1. amorphous SiO2 with 4.1 OH per 100 Å² of surface, reaction Ru(tmm)(CO)3 → Ru(tmm)(CO)2* + CO (Ru(tmm)(CO)3 = tricarbonyl(trimethylenemethane)ruthenium) at a full inhibitor layer of benzotriazole (bound by benzotriazole + OH* → C6H4N3* + H2O; 2.1 per nm²), 1.45 nm² surface unit cell: r²SCAN+rVV10 (remark: an unconfirmed saddle; one patch of a glass that a learned potential made; the slab has a lower form) reacting Ru···O separation at the transition state 2.81 Å, reacting Ru···C separation at the transition state 3.00 Å
2. single Sc-for-Mo substitution 5.0 Å under the terminating Si plane of tetragonal MoSi2(112): r²SCAN+rVV10 on rescaled rev-vdW-DF2 geometries (remark: the same calculation in rev-vdW-DF2 missed its lab check on pure metals) Sc-for-Mo substitution energy vs. solid scandium and molybdenum 1.73 eV
3. interfacial Si dangling bond (O₂Si back-bonds) at the Si(110)/SiO2 interface, 1.4 Å into the amorphous SiO2 from interface 1, total charge 0, reaction: Si• + H2O → Si-OH + H: HSE06 (remark: one path at one site in one model; the released atom ends up bonded, not free; an end point may not be fully relaxed; the path dips below its start; not checked against measurements) EIS − E(DB⁰) − E(H2O, gas) -0.10 eV
4. Ca/Ge co-substituted AlN in the layered hexagonal phase, kept flat, with cation-site fractions of 12.5% and 12.5%, respectively, fully relaxed Al36Ca6Ge6N48 supercell, one special quasi-random structure: r²SCAN+rVV10 (remark: not checked against measurements) a lattice parameter 3.375 Å, c-axis length 4.284 Å
5. elementary step CHOH* + * → COH* + H* on Al3Ta(110) with Al termination: optB88-vdW//rev-vdW-DF2 (remark: the same calculation in rev-vdW-DF2 missed its lab check) activation energy from the adsorbed reactant 1.08 eV
6. ScAl [Pm-3m], interstitial Sc, Sc-Sc dumbbell on Sc's site, oriented about ⟨101⟩: RPBE + dilute-defect thermodynamics (remark: not checked against measurements) Arrhenius formation energy at 300 °C at exact stoichiometry 3.96 eV, apparent activation energy of defect formation at 300 °C for a 0.2 at.% Al excess 4.48 eV, apparent activation energy of defect formation at 300 °C for a 0.2 at.% Sc excess 3.62 eV
7. gallium zinc oxide (amorphous, 1 Ga per 2 Zn), Ga atom (neighbours O at 1.84, 1.87 and 1.93 Å; H at 1.55 Å; nearest metal Zn at 3.15 Å; 1.55 Å from the defect) at an O vacancy holding one H (charge -1; as H on metal; the missing O was bonded to 2 Ga and 2 Zn; nearest metals Ga at 1.8 Å, Zn at 2.6 Å, Zn at 2.8 Å, Zn at 3.3 Å and Zn at 3.4 Å): HSE06 on r²SCAN geometries (remark: such values missed their lab check; a learned potential made the glass; metals trap two of the electrons, and in HSE06 such forms are almost never as stable as charge +1; includes a lasting rearrangement of the glass) ⁷¹Ga C_Q -28.8 MHz, ηQ 0.43
8. the gas-phase oxidative addition RhCp(CO) + CH4 → RhH(CH3)Cp(CO): CCSD(T)//ωB97X-D3(BJ) (remark: the same calculation in ωB97M-V missed its lab check on activation energies; its basis overbinds saddles with such heavy atoms, so the barrier is probably too low) 298 K enthalpy of the transition structure for elementary step 2 of 2 on the singlet PES relative to infinitely separated reactants -39.9 kJ/mol
9. gas-phase dissociation InH2Ph⁺ → InHPh⁺ + H: ωB97M-V//ωB97X-D3(BJ) (remark: not checked against measurements) reaction energy for dissociation at 0 K 0.66 eV
10. monoclinic (P21/c) Hf0.5Zr0.5O2 with Sc on 6.25% of the cation sites and compensating vacancies on 1.56% of the O sites, clamped to the polar phase's (001) plane at 0% biaxial strain, in its own lowest orientation, one quasi-random Hf15Zr15Sc2O63 cell: r2SCAN (remark: not checked against measurements) shortest pseudocubic lattice parameter 5.051 Å, intermediate edge length of the pseudocubic cell 5.257 Å, longest pseudocubic lattice parameter 5.298 Å
11. free-standing (001) slab of tetragonal (P42/nmc) ZrO2 with 2 cation layers, pristine surface, indexed using lattice parameters 3.6, 3.6 and 5.2 Å: r²SCAN+rVV10 (remark: this method missed its lab check) interlayer relaxation between cation layers 1 and 2 relative to the bulk (numbered from the surface, averaged over both faces) 2.7 %
12. bare Cu(111) versus amorphous SiO2 with 4.1 OH per nm², initial uptake of (cyclopentadienyl)tris(dimethylamido)hafnium after the inhibitor pyridine (100 Pa; a layer with a one-molecule gap in each cell wherever it stays), precursor at 10 Pa: transition-state theory on rev-vdW-DF2//r²SCAN+rVV10 (no better than guessing on published processes) (remark: this method missed its lab check on sticking probabilities; first steps on ideal surfaces, not a film's selectivity; one patch of a glass that a learned potential made; the slab has a lower form; this approach missed its lab check on selectivity; uptake on Cu(111) is rough) log10 uptake rate on Cu(111) minus log10 uptake rate on SiO2 at 150 °C -1.6, log10 uptake rate on Cu(111) minus log10 uptake rate on SiO2 at 250 °C -2.5, log10 uptake rate on Cu(111) minus log10 uptake rate on SiO2 at 350 °C -3.1
13. fcc-Cu(111) + 1 Al adatom/cell, A = 89 Å² per surface cell: r2SCAN average Cu–Al bond length between deposited atoms and the substrate 2.39 Å
14. substrate-free alpha-Al2O3 film (R-3c corundum) with (11-20) orientation and 6 layers of cations, Miller indices referred to a 4.8 × 4.8 × 13.0 Å cell, 4 HF adsorbed per 36 Å² surface cell on each side: PBEsol on r²SCAN+rVV10 geometries (remark: not checked against measurements) surface energy σ (mean of both faces, relative to the crystal and free HF at 0 K) -1.19 J/m2, energy relative to bulk corundum (α phase, R-3c) and isolated HF at 0 K -219.6 meV per cation, reaction energy per HF taken up by the bare film (negative if exothermic) -1.855 eV
15. isolated neutral Cu–Se diatomic system, lowest of the calculated electronic states: scalar-relativistic r²SCAN HOMO energy at 1.2 Å -6.03 eV, HOMO energy at 1.3 Å -5.79 eV, HOMO energy at 1.4 Å -5.62 eV, HOMO energy at 1.5 Å -5.50 eV, HOMO energy at 1.6 Å -5.42 eV, HOMO energy at 1.8 Å -5.30 eV
16. Si dangling bond back-bonded to three Si atoms near the Si2N2O/Si(001) interface, 1.0 Å into the Si from interface 2, total charge 0, reaction: Si-H + H′2 → Si-H′ + HH′: HISS (remark: one path at one site in one model; the same calculation in HSE06 missed its lab check) forward reaction barrier 2.05 eV, reverse barrier 2.05 eV, energy of the final state relative to the initial state 0.00 eV
17. NaSnS2 [R-3m], geometry optimized at the r²SCAN level: PBEsol + Boltzmann transport with a constant mean free path (remark: the same calculation in r2SCAN missed its lab check; the lattice has imaginary phonons at 295 K in one or more functionals; so anisotropic that a polycrystal's value can lie far from the mean) apparent carrier conc. n_Hall at 295 K (from magnitude of avg. RH) 5.01 ×10²² cm⁻³, 295 K Hall mobility per nm of MFP 0.622 cm²/Vs
18. LiIrIn2 [Fm-3m]: HSE06 (remark: not checked against measurements) areal ballistic conductance for transport normal to the (001) plane 0.779 ×10¹⁵ S/m², areal ballistic conductance for transport normal to the (110) plane 0.760 ×10¹⁵ S/m², areal ballistic conductance for transport normal to the (111) plane 0.775 ×10¹⁵ S/m², direction-averaged specific Sharvin conductance 0.771 ×10¹⁵ S/m²
19. Hf dopant on the Al sublattice at the (21-30)-plane 180° domain wall in wurtzite AlN, kinked IDB*, kink spacing 2½ cells, migrating by kink motion, charge state +1, one defect per 82 Å² of wall: HSE06 on r²SCAN+rVV10 geometries (remark: not checked against measurements; uncorrected for its images' field, which can attract the wall) defect binding energy at the domain wall, where positive values favor binding 0.041 eV, absolute value of the defect energy difference between the two domains 0.000 eV
20. gas-phase ion-pair formation e⁻ + Sn(SiMe3)Cl3 → SnCl3⁻ + SiMe3⁺ + e⁻: r²SCAN-D4//ωB97X-D3(BJ) (remark: not checked against measurements) thermodynamic energy threshold E_thr at 0 K 5.21 eV
21. amorphous In-Ga-Zn-O (In:Ga:Zn = 2:1:3), O vacancy (charge +1; the missing O was bonded to 1 In and 2 Zn; nearest metals Zn at 1.6 Å, In at 2.0 Å, Zn at 2.5 Å, Zn at 3.3 Å and Zn at 3.4 Å): HSE06 on r²SCAN geometries (remark: not checked against measurements; a learned potential made the glass; the structure isn't a minimum in HSE06; it may ionize in a larger cell; this form is never the stable one in HSE06) standard deviation of the full EPR spectrum due to In, Ga and H hyperfine splittings 257.5 mT, square root of the second central moment of the full EPR spectrum due to In, Ga and H hyperfine interactions without the nucleus contributing most 14.3 mT, spin participation number divided by the number of atoms in the cell (N ≈ 160) 0.042
22. C on O's site near the interface of amorphous Al2O3 on amorphous InGaZnO4, 1.2 Å into the amorphous InGaZnO4 from interface 1: TASK (remark: one site in one model; shallow levels aren't counted; includes a wider rearrangement of the stack) q(EF = E_VBM), a-InGaZnO4 4 e, equilibrium charge state at EF = EC in a-InGaZnO4 0.00 e
23. an isolated pair of neutral Ar and Ti atoms, lowest electronic state found, relative to the separate atoms: scalar-relativistic CCSD(T) (remark: not checked against measurements) E_int at R = 0.2 Å 7685.8 eV, E_int at R = 0.25 Å 4938.8 eV, E_int at R = 0.3 Å 3255.8 eV, E_int at R = 0.35 Å 2227.0 eV, E_int at R = 0.4 Å 1582.4 eV, E_int at R = 0.45 Å 1153.2 eV
24. amorphous InGaZnO4 generated with a cooling rate of 270 K/ps, In atom (bonded to 6 O; 3.98 Å from the defect) at interstitial H (charge -1; as H on metal; nearest metals Zn at 1.6 Å, Zn at 2.0 Å, In at 2.7 Å, Ga at 2.8 Å and Zn at 3.1 Å): r2SCAN (remark: such values missed their lab check, which had only other elements; a learned potential made the glass; usually not the lowest form at this charge; includes a lasting rearrangement of the glass) ¹¹⁵In quadrupole coupling C_Q (eQV_zz/h) -149 MHz, ηQ 0.31
25. isolated neutral Fe–In diatomic system, unrestricted formalism, lowest electronic state obtained: scalar-relativistic r²SCAN net unpaired electron count at an internuclear distance of 0.3 Å 1, net unpaired electron count at an internuclear distance of 0.35 Å 1, net unpaired electron count at an internuclear distance of 0.4 Å 1, net unpaired electron count at an internuclear distance of 0.5 Å 1, net unpaired electron count at an internuclear distance of 0.6 Å 1, net unpaired electron count at an internuclear distance of 0.7 Å 1
26. InMe3 adsorbed on bare Si(100), with buckled dimers (p(2×2)), molecularly adsorbed at 0.85 per nm²: r²SCAN+rVV10 (remark: at best metastable, as a reacted form is lower in r2SCAN+rVV10) shortest bond from adsorbate In to surface Si 2.83 Å, largest change in In–C bond distance upon adsorption 0.038 Å
27. the reaction Ti(CH3CH(CH3)O)3(NH)* → Ti(CH3CH(CH3)OH)(CH3CH(CH3)O)2N* on N/Ti-terminated TiN(100): optB88-vdW//rev-vdW-DF2 (remark: the same calculation in rev-vdW-DF2 missed its lab check; no saddle, and the path may rise further) top of the proposed energy profile, referenced to the adsorbed reactant 1.67 eV
28. RuF dissociation step (RuF(a) → Ru(a) + F(a)) on Ru(0001) with an existing nitrogen adlayer of 5.9 atoms/nm², 1.02 nm² surface supercell: rev-vdW-DF2 (remark: this method missed its lab check on clean surfaces' barriers; the layer rearranges into a higher form than its reference, and a lower one may exist) activation energy from the adsorbed reactant 1.05 eV, reverse activation barrier from the separately adsorbed products 0.31 eV, transition-state destabilization relative to the clean surface, both energies referenced to the gas (positive = less stable) 0.49 eV
29. beta-Si3N4 (0001) surface bearing 6.0 NH2 and 6.0 NH per nm², etch step (*N)2SiF2 + CH2F2(g) → (*N)SiF3 + *N(CH2F) (CH2F2 breaking the Si-N back bond; once the site has reacted with 1 HF; the site also has a dative bond to *NH2), surface unit cell of 1.50 nm²: r²SCAN+rVV10 bond length of the newly formed Si–F bond in the product state 1.68 Å, bond length of the newly formed N–C bond in the product state 1.45 Å
30. amorphous In-Ga-Zn oxide (In:Ga:Zn = 3:1:2), O atom (bonded to 3 In and 1 Zn; 3.68 Å from the defect) (the higher in shift of 2 such) at interstitial H (charge -1; as a hydroxyl; nearest metals Zn at 2.3 Å, In at 2.4 Å, In at 2.7 Å, In at 2.8 Å and In at 3.0 Å): r2SCAN (remark: not checked against measurements; a learned potential made the glass; metals trap two of the electrons, and in HSE06 such forms are almost never as stable as charge +1; includes a lasting rearrangement of the glass; without the cell's charged background, about 0.2 eV higher per unit of positive charge; with the core hole its sign may differ) initial-state O 1s core-level shift (CLS) from the mean O binding energy in the defect-free film 0.61 eV, initial-state ΔBE(O 1s) vs. the same atom without the defect 0.27 eV
31. Ga-substituted wurtzite AlN (83.3% cation-site substitution), fully relaxed Ga40Al8N48 supercell, one special quasi-random structure: PBEsol a lattice parameter 3.170 Å, c-axis length 5.157 Å
32. chlorinated monoclinic HfO2(-111), with 2.3 terminal Cl and 6.9 bridging Cl per nm², recoil ejection of Cl from the surface, Cl bonded to 2 Hf atoms of the slab and 0.69 Å lower than the highest atom, initial velocity along the outward normal, 1.31 nm² supercell, T = 0 K: r²SCAN molecular dynamics (remark: not checked against measurements) estimated outward kinetic energy Ek retained by the chlorine atom after ejection by a recoil of 6.276 eV 0.07 eV, estimated outward kinetic energy Ek retained by the chlorine atom after ejection by a recoil of 6.621 eV 0.45 eV, estimated outward kinetic energy Ek retained by the chlorine atom after ejection by a recoil of 7.787 eV 1.63 eV